[r2SCAN+rVV10] mercury cadmium chromium telluride Hg8Cd3CrTe12 in P1, triclinic: cell volume per atom = 34 Å^3/atom
[r2SCAN+rVV10] (110)-oriented C11b WSi2 surface: work function φ = 4.3 eV; vs experimental value: WSi2 (I4/mmm): work function = 4.7 eV (300 K)
[r2SCAN0] barium strontium silver oxide Ba23Sr8AgO32 in P4/mmm, tetragonal: computed band gap Eg = 1.8 eV
[r2SCAN] Cu3AsTe4 in Pmn2_1, orthorhombic: density ρ = 6.09 g cm⁻³, energy relative to competing phases = 18 meV atom⁻¹, cohesive energy (E_coh) = 3.01 eV/atom, N(EF) = 0.41 per eV per atom
[HSE06] In16As15P in I-43m, cubic: computed band gap Eg = 0.5 eV
[r2SCAN+rVV10] U2C2Se in C2/c, (100) surface: work function φ = 4.9 eV
[r2SCAN] Bi2FeGaO6 in R3: cell volume per atom = 12 Å^3/atom
[r2SCAN] cobalt silicide CoSi4 in I4/mmm, tetragonal, interstitial O (O_i) (remark: with a doubt in its output): O binding energy (one added atom) = 2.48 eV